Relaxed structures from a DFT study of an O vacancy near the interface of GeO2 on Ge(111)

They can include metastable forms and reference structures, such as a clean host or a free molecule. Learned potentials proposed many of the starting structures, and made any amorphous part.

A periodic cell (Ge238H8O127), relaxed in HSE06:
373
Lattice="10.0349 10.4286 0 -14.0489 10.4286 0 0.332 0.7601 27.855" pbc="T T T"
Ge -9.853 10.639 0.793
Ge 2.189 10.633 0.811
Ge -7.868 14.109 0.816
Ge 4.174 14.111 0.821
Ge -7.941 7.213 0.88
Ge 4.097 7.212 0.881
Ge -0.132 0.292 0.995
Ge 2.091 3.617 0.957
Ge -0.019 7.146 0.991
Ge -2.137 10.721 0.997
Ge 0.086 14.047 0.953
Ge -2.026 17.575 0.989
Ge -1.949 3.745 1.14
Ge -3.955 14.176 1.138
Ge -3.873 7.266 1.226
Ge -5.917 10.659 1.182
Ge 6.123 10.657 1.183
Ge -5.883 17.694 1.224
Ge -12.016 9.555 1.484
Ge 0.025 9.552 1.49
Ge -5.944 6.025 1.634
Ge 2.089 6.015 1.613
Ge -9.89 12.952 1.645
Ge 2.151 12.952 1.645
Ge 0.084 16.446 1.609
Ge -7.954 16.452 1.63
Ge 0.069 2.571 1.84
Ge -7.958 9.467 1.798
Ge 4.087 9.463 1.807
Ge -1.936 13.001 1.836
Ge -5.953 13 1.862
Ge 6.088 12.999 1.865
Ge -1.934 6.025 1.999
Ge -3.943 16.456 1.998
Ge -3.958 9.526 2.062
Ge 8.083 9.525 2.063
Ge -5.939 6.01 4.132
Ge 2.077 6.015 4.108
Ge -11.971 9.528 4.055
Ge 0.07 9.527 4.059
Ge -9.924 12.962 4.135
Ge 2.117 12.963 4.134
Ge -7.953 16.438 4.13
Ge 0.07 16.448 4.102
Ge -7.95 9.5 4.242
Ge 4.094 9.497 4.249
Ge 0.087 2.555 4.274
Ge -5.955 13.009 4.296
Ge -1.917 12.987 4.271
Ge 6.086 13.007 4.299
Ge -1.923 6.015 4.405
Ge -3.935 9.511 4.449
Ge -3.935 16.446 4.405
Ge 8.107 9.509 4.451
Ge 2.078 15.293 4.946
Ge 4.085 4.861 4.956
Ge -9.986 8.341 4.968
Ge 2.055 8.337 4.97
Ge -11.935 11.813 4.997
Ge 0.107 11.813 4.997
Ge -3.976 4.889 5.117
Ge 0.126 4.866 5.082
Ge -5.968 8.3 5.07
Ge 6.074 8.297 5.074
Ge -1.878 8.366 5.103
Ge -7.951 11.822 5.051
Ge 4.088 11.82 5.053
Ge -3.935 11.865 5.105
Ge 8.104 11.862 5.111
Ge -5.992 15.32 5.114
Ge -1.883 15.3 5.075
Ge -3.884 18.797 5.105
Ge 4.076 4.855 7.427
Ge 2.069 15.289 7.412
Ge 0.116 4.852 7.524
Ge -9.975 8.337 7.457
Ge -5.967 8.312 7.518
Ge 2.067 8.332 7.456
Ge 6.074 8.309 7.522
Ge -11.945 11.814 7.475
Ge -7.944 11.831 7.497
Ge 0.097 11.814 7.476
Ge 4.093 11.829 7.498
Ge -3.938 11.857 7.533
Ge 8.1 11.852 7.54
Ge -1.894 15.289 7.516
Ge -3.968 4.881 7.567
Ge -1.908 8.351 7.56
Ge -5.992 15.315 7.563
Ge -3.914 18.782 7.564
Ge 0.078 0.264 8.319
Ge -1.922 3.744 8.331
Ge 2.12 3.695 8.346
Ge 4.061 7.149 8.304
Ge -7.981 7.151 8.297
Ge 0.095 7.162 8.331
Ge -5.935 10.65 8.286
Ge 6.098 10.646 8.291
Ge -9.936 10.664 8.28
Ge -1.93 10.688 8.315
Ge 2.102 10.656 8.284
Ge -8.009 14.141 8.344
Ge 0.113 14.131 8.328
Ge 4.037 14.149 8.32
Ge -3.942 14.185 8.304
Ge -1.911 17.595 8.337
Ge -3.95 7.202 8.374
Ge -5.956 17.632 8.379
Ge 6.107 10.645 10.736
Ge -9.911 10.668 10.727
Ge -5.921 10.651 10.73
Ge 2.126 10.657 10.733
Ge -3.955 14.197 10.74
Ge -1.924 3.743 10.777
Ge 2.131 3.7 10.828
Ge -7.972 7.137 10.762
Ge 0.089 7.146 10.773
Ge 4.072 7.132 10.771
Ge -1.938 10.697 10.761
Ge 10.108 10.696 10.766
Ge -8.035 14.129 10.81
Ge 0.121 14.143 10.802
Ge 4.012 14.146 10.775
Ge -1.915 17.581 10.781
Ge -3.974 7.193 10.85
Ge -5.98 17.628 10.855
Ge -11.933 9.513 11.41
Ge 0.097 9.502 11.419
Ge -5.975 12.996 11.447
Ge 6.057 12.996 11.429
Ge -7.914 9.462 11.504
Ge 4.117 9.452 11.535
Ge -1.938 13.047 11.521
Ge 0.097 2.592 11.597
Ge -1.939 6.054 11.629
Ge -3.926 9.53 11.646
Ge 8.111 9.54 11.644
Ge -3.947 16.491 11.637
Ge -5.996 6.005 11.694
Ge 2.082 6.019 11.691
Ge 2.076 12.922 11.711
Ge -7.998 16.429 11.696
Ge 0.079 16.453 11.695
Ge -9.979 12.907 11.77
Ge -11.949 9.516 13.792
Ge 0.091 9.473 13.808
Ge -5.998 13.025 13.849
Ge 6.025 13.034 13.825
Ge -7.879 9.43 13.934
Ge 4.159 9.421 13.976
Ge -1.949 13.076 13.951
Ge 0.096 2.599 14.053
Ge -1.989 6.037 14.086
Ge -3.922 9.544 14.133
Ge 8.127 9.56 14.124
Ge -3.991 16.472 14.099
Ge -6.033 5.942 14.2
Ge 2.029 6.048 14.185
Ge 2.052 12.852 14.234
Ge -8.036 16.361 14.196
Ge 0.021 16.494 14.194
Ge -10.028 12.806 14.329
Ge -0.096 11.708 14.727
Ge -3.987 11.957 14.665
Ge 8.028 11.987 14.651
Ge -3.839 18.835 14.743
Ge -3.967 4.822 14.807
Ge -1.848 8.392 14.77
Ge -9.953 8.487 14.755
Ge 2.077 8.458 14.782
Ge -7.831 11.701 14.767
Ge 4.205 11.708 14.756
Ge -5.967 15.248 14.819
Ge -0.007 4.915 14.948
Ge -5.896 8.297 14.886
Ge 6.172 8.293 14.883
Ge -2.008 15.338 14.943
Ge 3.943 4.734 15.039
Ge -12.161 11.632 14.985
Ge 1.936 15.165 15.029
O -2.198 2.267 16.294
H -3.817 4.664 16.313
O -7.169 11.183 16.345
O -4.113 12.557 16.342
H -5.821 15.084 16.327
O 4.794 11.165 16.357
O -0.726 11.471 16.388
O -3.37 19.133 16.447
O -1.402 8.573 16.505
O 1.926 8.933 16.514
O -9.917 9.054 16.467
O 6.533 8.285 16.644
O -5.636 8.295 16.664
O 3.784 4.478 16.793
O 1.744 14.757 16.755
Ge -13.116 10.36 16.991
O 4.061 7.363 17.245
O -8.068 7.174 17.342
Ge -1.284 10.103 17.329
Ge 0.234 5.284 17.389
Ge -1.786 15.726 17.376
O -0.749 17.124 17.438
O 9.354 10.73 17.622
O -5.767 5.633 17.703
O 1.527 6.432 17.67
Ge -9.606 7.902 17.746
O -7.779 16.082 17.718
Ge -6.408 7.252 17.828
Ge 5.696 7.299 17.813
Ge 2.475 7.86 17.779
Ge 8.211 12.018 17.841
O -2.915 10.436 17.87
Ge -3.861 11.899 17.919
O 1.165 3.894 18.005
Ge -7.04 11.718 17.983
Ge 5.043 11.706 17.979
O -7.684 13.335 17.97
O 4.415 13.328 17.988
Ge 2.899 3.985 18.192
Ge 0.918 14.3 18.202
O -0.806 14.484 18.153
O -1.103 5.889 18.339
O -3.195 16.23 18.275
O -12.021 10.213 18.353
O 6.685 11.543 18.535
O 1.204 12.606 18.493
O -10.745 12.744 18.511
O -0.139 10.001 18.639
O -5.428 11.622 18.623
O -1.073 2.814 18.82
O -2.982 13.112 18.802
Ge -7.249 14.805 18.775
Ge 4.838 14.811 18.772
O -3.47 4.463 18.892
O -7.964 10.595 18.904
O 4.146 10.628 18.972
O -5.526 14.845 18.951
O -3.42 7.257 19.31
O -5.468 17.652 19.271
Ge -2.463 5.794 19.405
O 5.858 7.854 19.45
O -9.599 8.433 19.395
O 2.5 8.435 19.409
Ge -11.535 11.492 19.434
Ge -4.508 16.195 19.391
O -6.194 7.799 19.461
Ge 0.462 11.395 19.515
O 1.541 15.265 19.527
O 3.436 4.956 19.552
Ge -8.965 9.895 20.114
Ge 3.121 9.895 20.137
O 1.118 1.524 20.345
Ge -0.251 2.581 20.344
Ge -4.665 7.966 20.307
Ge -6.659 18.406 20.297
O -4.382 9.671 20.387
O 7.761 9.668 20.359
Ge -2.265 12.976 20.386
O -7.952 14.788 20.37
O 4.184 14.789 20.389
O -10.318 10.906 20.526
O -0.864 11.961 20.47
O 1.754 10.884 20.556
Ge 2.537 15.021 20.925
Ge -9.585 15.067 20.918
O 0.327 4.087 20.974
O -1.733 14.499 21.009
O -2.035 5.6 21.068
O -4.064 16.063 21.056
O -1.517 1.915 21.338
O -3.575 12.336 21.341
O -8.05 9.614 21.552
O 4.024 9.597 21.578
O 0.49 6.76 21.706
Ge -4.15 10.745 21.728
Ge 7.95 10.746 21.705
O -1.53 17.173 21.71
O -4.793 7.133 21.842
O -6.808 17.577 21.833
Ge -0.52 5.322 21.89
O 4.555 6.043 21.933
O -10.149 13.715 21.863
O 1.993 13.678 21.894
Ge -2.569 15.755 21.898
O 2.565 16.447 21.913
O 0.254 9.533 22.606
O -2.837 9.987 22.595
O 9.242 9.994 22.605
O -5.637 10.88 22.61
O 6.448 10.866 22.563
O -1.753 19.956 22.6
Ge -6.14 6.658 22.846
Ge 5.906 6.662 22.848
Ge 0.835 7.92 22.942
Ge -1.177 18.341 22.935
Ge -8.148 9.042 23.192
Ge 3.906 9.033 23.217
H -0.78 4.92 23.319
O -9.523 7.977 23.314
O 2.52 7.983 23.337
H -2.853 15.379 23.33
O -11.994 12.253 23.383
O 0.089 12.266 23.397
H -5.469 11.132 23.527
H 6.595 11.14 23.477
Ge -10.697 13.412 23.48
Ge 1.396 13.412 23.5
O -6.771 8.073 23.635
O 5.281 8.064 23.665
O -5.667 5.443 24.044
Ge -12.009 10.609 23.954
Ge 0.051 10.621 23.959
O -7.657 15.869 24.036
O 2.729 4.446 24.203
O 0.771 14.884 24.2
O -0.1 7.456 24.346
Ge -2.876 9.803 24.304
O -2.107 17.887 24.346
Ge -4.888 20.228 24.311
O -8.079 10.332 24.372
O 3.978 10.33 24.389
O -9.428 12.823 24.538
O -3.275 8.144 24.565
O 2.64 12.823 24.587
O -5.308 18.572 24.562
O -1.345 10.301 24.921
O -3.353 20.701 24.938
O -4.07 10.886 24.968
O 7.971 10.892 24.963
O -10.758 10.349 25.142
O 1.295 10.344 25.15
Ge -9.267 11.231 25.273
Ge 2.789 11.22 25.296
O -2.095 3.108 25.765
Ge 2.908 5.063 25.818
Ge -5.873 5.492 25.789
Ge 0.409 6.768 25.843
O -4.096 13.536 25.764
Ge 0.915 15.5 25.82
Ge -7.882 15.909 25.779
Ge -1.596 17.196 25.841
O -0.162 5.123 25.917
O -2.841 5.777 25.902
O -2.165 15.55 25.914
O -4.844 16.207 25.896
O 2.134 6.615 25.964
O 0.13 17.047 25.953
Ge -3.558 7.345 26.064
Ge -5.574 17.768 26.063
O 4.512 5.52 26.256
O -5.257 7.041 26.313
O 2.51 15.966 26.283
O -7.27 17.455 26.32
Ge -3.94 11.909 26.372
Ge 8.097 11.91 26.372
Ge -1.714 4.612 26.578
Ge -3.718 15.042 26.575
O -7.232 14.705 26.886
O 4.814 14.714 26.891
O -8.905 11.392 26.955
O 3.149 11.36 26.979
O 2.356 3.974 27.056
O -0.155 7.78 27.122
O 0.352 14.408 27.051
O -2.163 18.203 27.122
O -0.4 1.322 27.184
H -7.622 8.122 27.217
H 4.412 8.119 27.218
O -2.403 11.749 27.184
O -5.349 11.434 27.272
O 6.69 11.43 27.273
O -3.109 8.382 27.37
O -5.123 18.809 27.366

A periodic cell (Ge238H8O127, charge -1, net moment 1 μB), relaxed in HSE06:
373
Lattice="10.0349 10.4286 0 -14.0489 10.4286 0 0.332 0.7601 27.855" pbc="T T T"
Ge -9.85 10.632 0.803
Ge 2.19 10.63 0.81
Ge -7.867 14.109 0.813
Ge 4.178 14.11 0.823
Ge -7.935 7.213 0.88
Ge 4.101 7.213 0.877
Ge -0.127 0.291 1
Ge 2.093 3.617 0.956
Ge -0.015 7.146 0.99
Ge -2.135 10.722 1
Ge 0.088 14.048 0.953
Ge -2.018 17.579 0.982
Ge -1.946 3.744 1.142
Ge -3.952 14.175 1.14
Ge -3.869 7.265 1.224
Ge -5.915 10.659 1.185
Ge 6.128 10.657 1.189
Ge -5.88 17.693 1.221
Ge -12.012 9.554 1.495
Ge 0.027 9.552 1.496
Ge -5.939 6.024 1.637
Ge 2.094 6.016 1.612
Ge -9.888 12.95 1.644
Ge 2.154 12.951 1.644
Ge 0.09 16.448 1.609
Ge -7.952 16.452 1.63
Ge 0.073 2.57 1.844
Ge -7.953 9.465 1.806
Ge 4.089 9.463 1.809
Ge -1.932 13.002 1.842
Ge -5.952 13.001 1.863
Ge 6.092 12.999 1.872
Ge -1.93 6.026 1.999
Ge -3.933 16.46 1.988
Ge -3.956 9.524 2.064
Ge 8.088 9.523 2.067
Ge -5.931 6.009 4.136
Ge 2.083 6.016 4.106
Ge -11.965 9.53 4.064
Ge 0.075 9.528 4.064
Ge -9.92 12.963 4.135
Ge 2.122 12.963 4.134
Ge -7.947 16.439 4.127
Ge 0.08 16.45 4.103
Ge -7.943 9.5 4.248
Ge 0.093 2.556 4.279
Ge 4.098 9.498 4.251
Ge -5.951 13.011 4.298
Ge -1.911 12.991 4.277
Ge 6.093 13.007 4.307
Ge -1.916 6.015 4.406
Ge -3.918 16.453 4.393
Ge -3.93 9.51 4.45
Ge 8.114 9.51 4.455
Ge 2.087 15.294 4.95
Ge 4.09 4.864 4.956
Ge -9.98 8.341 4.975
Ge 2.06 8.337 4.973
Ge -11.928 11.816 5.005
Ge 0.112 11.815 5.002
Ge -3.968 4.889 5.124
Ge 0.132 4.868 5.085
Ge -5.962 8.298 5.076
Ge 6.079 8.297 5.076
Ge -1.873 8.366 5.107
Ge -7.948 11.822 5.057
Ge 4.092 11.821 5.057
Ge -3.93 11.865 5.106
Ge 8.112 11.862 5.122
Ge -5.973 15.329 5.094
Ge -1.872 15.308 5.081
Ge -3.876 18.799 5.113
Ge 4.083 4.855 7.426
Ge 2.082 15.29 7.417
Ge 0.127 4.851 7.527
Ge -9.968 8.342 7.464
Ge -5.96 8.312 7.524
Ge 2.073 8.332 7.46
Ge 6.08 8.31 7.524
Ge -11.937 11.818 7.484
Ge -7.942 11.833 7.502
Ge 0.103 11.817 7.481
Ge 4.099 11.83 7.503
Ge -3.931 11.859 7.532
Ge -5.967 15.324 7.534
Ge -1.88 15.304 7.525
Ge -3.956 4.879 7.575
Ge -1.901 8.35 7.565
Ge 8.111 11.852 7.553
Ge -3.904 18.788 7.573
Ge 0.091 0.266 8.338
Ge -1.909 3.745 8.345
Ge 4.067 7.149 8.308
Ge -7.975 7.152 8.305
Ge 0.101 7.161 8.337
Ge 6.104 10.647 8.295
Ge -9.934 10.663 8.3
Ge -5.93 10.652 8.286
Ge -1.924 10.688 8.317
Ge 2.107 10.657 8.288
Ge 0.123 14.137 8.333
Ge 4.048 14.15 8.329
Ge -7.979 14.158 8.308
Ge -3.927 14.19 8.296
Ge 2.128 3.698 8.358
Ge -3.943 7.201 8.381
Ge -5.947 17.632 8.376
Ge -1.901 17.61 8.363
Ge 6.112 10.645 10.74
Ge -9.917 10.682 10.748
Ge -5.918 10.654 10.729
Ge 2.131 10.656 10.738
Ge -3.938 14.197 10.729
Ge -1.899 3.735 10.794
Ge 2.148 3.692 10.84
Ge -7.967 7.141 10.772
Ge 0.097 7.142 10.78
Ge 4.077 7.13 10.775
Ge -1.931 10.696 10.765
Ge 10.123 10.699 10.788
Ge -8.007 14.144 10.758
Ge 0.134 14.149 10.807
Ge 4.029 14.143 10.786
Ge -1.906 17.612 10.815
Ge -3.966 7.191 10.858
Ge -5.974 17.627 10.851
Ge 0.102 9.499 11.423
Ge -5.962 13.006 11.427
Ge 6.076 12.995 11.441
Ge -11.931 9.537 11.508
Ge -7.915 9.47 11.508
Ge 4.121 9.451 11.538
Ge -1.925 13.048 11.518
Ge 0.118 2.585 11.643
Ge -1.933 6.05 11.635
Ge -3.924 9.532 11.647
Ge 8.118 9.537 11.638
Ge -3.938 16.49 11.628
Ge -5.991 6.006 11.701
Ge 2.089 6.013 11.7
Ge -9.922 12.94 11.744
Ge 2.085 12.923 11.712
Ge -7.987 16.425 11.689
Ge 0.083 16.458 11.709
Ge 0.094 9.464 13.814
Ge -5.985 13.019 13.828
Ge 6.049 13.016 13.84
Ge -7.882 9.448 13.937
Ge -11.981 9.601 13.91
Ge -1.935 13.074 13.948
Ge 4.154 9.416 13.98
Ge 0.13 2.548 14.106
Ge -1.98 6.029 14.092
Ge -3.923 9.543 14.134
Ge 8.129 9.533 14.114
Ge -3.998 16.462 14.084
Ge -6.029 5.939 14.21
Ge 2.039 6.028 14.198
Ge 2.056 12.853 14.232
Ge -8.048 16.348 14.192
Ge 0.018 16.517 14.212
Ge -10.053 12.763 14.267
Ge -7.836 11.731 14.742
Ge -0.088 11.703 14.726
Ge 4.207 11.71 14.748
Ge 8.047 11.948 14.668
Ge -3.977 11.961 14.65
Ge -3.961 4.812 14.807
Ge -1.851 8.385 14.766
Ge 2.076 8.442 14.788
Ge -9.966 8.52 14.766
Ge -5.971 15.238 14.799
Ge -3.854 18.805 14.77
Ge -0.006 4.884 14.943
Ge -5.906 8.302 14.883
Ge 6.168 8.28 14.869
Ge -2.014 15.338 14.935
Ge 3.951 4.677 15.011
Ge 1.928 15.167 15.03
Ge -12.17 11.662 15.244
H -3.809 4.649 16.314
O -7.166 11.211 16.326
O -4.107 12.565 16.329
O 7.829 12.559 16.34
H -5.822 15.07 16.307
O 4.798 11.191 16.356
O -0.724 11.47 16.389
O -1.416 8.573 16.505
O 1.932 8.937 16.518
O -9.886 9.063 16.488
O -3.547 18.985 16.523
O 6.497 8.28 16.64
O -5.657 8.305 16.666
O 3.763 4.437 16.773
O 1.734 14.727 16.752
Ge -3.32 20.659 17.092
O -8.077 7.134 17.345
O 4.03 7.325 17.262
Ge -1.296 10.104 17.323
Ge 0.22 5.258 17.381
Ge -1.802 15.725 17.374
O -0.758 17.121 17.392
O -5.763 5.634 17.69
O 1.471 6.447 17.654
Ge -9.608 7.883 17.741
O -7.79 16.067 17.704
Ge -6.418 7.247 17.82
Ge 5.671 7.281 17.802
Ge 2.448 7.846 17.783
O -2.926 10.443 17.865
O 9.153 10.533 17.889
Ge -3.874 11.905 17.906
Ge 8.126 11.926 17.922
O 1.149 3.885 18.027
Ge -7.056 11.71 17.972
Ge 4.959 11.716 17.992
O -7.723 13.318 18.011
O 4.309 13.33 18.02
Ge 2.89 3.888 18.158
Ge 0.906 14.292 18.202
O -0.815 14.491 18.16
O -1.129 5.848 18.332
O -3.165 16.238 18.337
O -12.174 10.085 18.419
O -10.817 12.624 18.42
O 1.183 12.601 18.517
O -0.162 9.997 18.643
O -5.44 11.63 18.611
O 6.567 11.615 18.637
O -1.087 2.757 18.81
O -2.997 13.116 18.798
Ge -7.254 14.8 18.769
Ge 4.808 14.807 18.77
O -3.499 4.432 18.881
O -7.955 10.559 18.889
O 4.031 10.594 18.908
O -5.527 14.849 18.917
O -3.442 7.231 19.301
O -5.478 17.654 19.292
Ge -2.489 5.762 19.391
O 5.833 7.824 19.444
O -9.593 8.397 19.397
O 2.461 8.399 19.426
Ge -11.603 11.401 19.397
Ge -4.521 16.195 19.397
O 3.444 4.835 19.533
O -6.21 7.783 19.46
Ge 0.433 11.387 19.525
O 1.532 15.261 19.527
Ge -8.979 9.879 20.094
Ge 3.074 9.871 20.134
Ge -0.267 2.557 20.337
Ge -4.68 7.948 20.3
Ge 7.356 7.963 20.302
O 1.128 1.537 20.37
O -4.392 9.653 20.38
O 7.671 9.661 20.385
Ge -2.291 12.973 20.386
O -7.928 14.807 20.378
O 4.176 14.821 20.397
O -10.346 10.874 20.481
O -0.896 11.951 20.479
O 1.713 10.859 20.576
Ge -9.577 15.024 20.908
Ge 2.524 15.022 20.926
O 0.289 4.071 20.973
O -1.755 14.487 21.029
O -2.076 5.576 21.061
O -4.101 16.032 21.068
O -3.607 12.326 21.331
O 8.499 12.329 21.342
O -8.07 9.623 21.544
O 4.012 9.603 21.562
O 0.441 6.747 21.701
Ge -4.169 10.731 21.717
Ge 7.911 10.743 21.716
O -1.565 17.172 21.701
O -4.81 7.13 21.844
O -6.839 17.556 21.836
Ge -0.562 5.301 21.883
O 4.521 6.013 21.912
O -10.093 13.674 21.885
O 1.989 13.672 21.891
Ge -2.598 15.748 21.903
O 2.541 16.44 21.926
O 0.211 9.523 22.601
O -2.853 9.986 22.591
O 9.21 9.977 22.598
O -5.653 10.859 22.606
O 6.424 10.882 22.601
O -1.769 19.957 22.593
Ge 5.867 6.636 22.835
Ge -6.156 6.653 22.845
Ge 0.798 7.91 22.928
Ge -1.196 18.339 22.921
Ge -8.165 9.037 23.178
Ge 3.881 9.024 23.197
H -0.818 4.911 23.317
O -9.541 7.971 23.293
O 2.488 7.982 23.298
H -2.87 15.386 23.34
O -11.988 12.254 23.395
O 0.08 12.26 23.392
H -5.486 11.12 23.521
H 6.592 11.145 23.515
Ge -10.682 13.402 23.491
Ge 1.389 13.403 23.495
O -6.79 8.069 23.631
O 5.242 8.039 23.651
O -5.676 5.441 24.044
Ge -12.014 10.607 23.951
Ge 0.032 10.615 23.952
O -7.697 15.85 24.031
O 2.745 4.444 24.199
O 0.767 14.876 24.199
O -0.118 7.454 24.347
Ge -2.892 9.802 24.3
O -2.115 17.887 24.34
Ge -4.897 20.22 24.305
O -8.093 10.322 24.364
O 3.957 10.31 24.381
O -3.283 8.141 24.562
O -9.433 12.815 24.574
O 2.63 12.809 24.583
O -5.304 18.562 24.559
O -1.364 10.306 24.919
O -3.364 20.706 24.927
O -4.083 10.883 24.971
O 7.966 10.882 24.972
O -10.766 10.333 25.14
O 1.277 10.333 25.14
Ge -9.274 11.212 25.282
Ge 2.774 11.206 25.29
O -2.086 3.103 25.766
Ge 2.906 5.062 25.816
Ge -5.877 5.488 25.789
Ge 0.407 6.769 25.84
O -4.088 13.534 25.762
Ge 0.911 15.497 25.816
Ge -7.894 15.904 25.777
Ge -1.594 17.203 25.834
O -0.16 5.123 25.921
O -2.839 5.774 25.901
O 2.133 6.617 25.943
O -2.165 15.558 25.918
O -4.847 16.199 25.9
O 0.132 17.048 25.937
Ge -3.559 7.34 26.062
Ge -5.577 17.761 26.059
O 4.504 5.519 26.275
O -5.259 7.038 26.311
O 2.507 15.957 26.285
O -7.275 17.452 26.303
Ge -3.94 11.908 26.374
Ge 8.103 11.905 26.376
Ge -1.712 4.609 26.58
Ge -3.715 15.04 26.578
O -7.236 14.703 26.881
O 4.815 14.712 26.891
O 3.137 11.344 26.972
O -8.905 11.352 26.964
O 0.345 14.409 27.05
O 2.345 3.977 27.054
O -0.148 7.784 27.12
O -2.146 18.222 27.11
O -0.394 1.317 27.186
H -7.615 8.124 27.217
H 4.414 8.126 27.215
O -2.404 11.746 27.186
O -5.351 11.437 27.274
O 6.694 11.435 27.278
O -3.108 8.379 27.366
O -5.128 18.804 27.36
